reaction Mo((CH3)3CN)2(N(CH3)2)2* → Mo((CH3)3CN)(N(CH3)2)2* + (CH3)3CN* on Si-terminated tetragonal MoSi2(112) precovered with 3.6 I per nm², supercell area of 1.65 nm² by RPBE//rev-vdW-DF2 (remark: the surface itself rearranges; the reactant is unbound in this method, so this means little) -> forward activation barrier from the adsorbed reactant 2.97 eV
the reaction Ru(Me-amd)2(CO)2* → Ru(Me-amd)(CO)2* + Me-amd* on Ru(0001) precovered with 5.7 NH per nm², 1.59 nm² cell, Me-amd: N,N'-dimethylacetamidinate by r2SCAN+rVV10//rev-vdW-DF2 (remark: the same calculation in rev-vdW-DF2 missed its lab check on clean surfaces' barriers) -> forward activation barrier from the adsorbed reactant 0.68 eV, transition-state energy referenced to the vapor-phase reactant -3.44 eV
reaction Mo(PhEt)2* → Mo(PhEt)* + PhEt* on Mo(321), PhEt: ethylbenzene by r2SCAN+rVV10//rev-vdW-DF2 (remark: the same calculation in rev-vdW-DF2 missed its lab check; an adsorbate's ring lies on the surface, and has nearly left its metal; the barrier may be too low, as DFT didn't follow the whole path) -> forward activation barrier from the adsorbed reactant 0.38 eV
Si2H6(ads) → SiH3SiH2(ads) + H(ads) on Ir(211) at a F precoverage of 12.8 nm⁻², supercell area of 1.09 nm² by optB88-vdW//rev-vdW-DF2 (remark: the same calculation in rev-vdW-DF2 missed its lab check on clean surfaces' barriers; the layer rearranges into a higher form than its reference, and a lower one may exist; a pose with a barely broken bond is lower; an adsorbed state may be short-lived; it may split as it lands; the barrier may be too low, as DFT didn't follow the whole path; an earlier saddle may be higher) -> forward activation barrier from the adsorbed reactant 0.36 eV